Task: estimate the DFT-PBEsol result for trigonal BaCaO₆Os (space group P3).
Answer: heat of formation -1.96 eV per atom